Simulation summary

Formula, Space group, Case, experiment, Functional, Remark, Calculated band gap [eV]
monoclinic Sn4S2TeSe, "Pm, no. 6", -, -, DSH, -, 0.75
trigonal ordered Mg0.5Zn0.5O, "P3m1, no. 156", 3 + 3 superlattice, Mg0.5Zn0.5O (alloy): band gap = 4.5 eV (film), r2SCANh, -, 2.81
hexagonal YZn2Al3 intermetallic, "P6/mmm, no. 191", -, -, PBEsol, -, 0.00
tetragonal WTa2Al intermetallic, "P42/mmc, no. 131", -, -, HSE06, -, 0.00
SnTaNbO6, Cm, "+1% biaxial strain in the (001) plane, other dimensions held", -, Hartree-Fock, doubtful: it relaxed to a cell whose proportions differ from the given one's by over 8%, 10.41
trigonal NaGeO6I, "P312, no. 149", -3% biaxial strain in the (0001) plane, -, sX-LDA, -, 5.90
tetragonal Ca4GeSe5, "I4, no. 79", -, -, r2SCAN, -, 2.46
Na2Mg2Si2O7, P-31m, -, -, GW (G₀W₀@r2SCAN), -, 7.09
rhombohedral scandium chloride (ScCl3), "R-3, no. 148", -, -, vdW-DF-cx, -, 3.68
cubic osmium palladium arsenide (OsPdAs), "F-43m, no. 216", -, -, SOGGA, -, 0.00
ZnHfO3, R-3, -, -, SCAN+rVV10, doubtful: the cell isn't fully relaxed, 4.60
tetragonal Ta5W3 intermetallic, "P4/mmm, no. 123", -, -, rMS-RPBEl, -, 0.00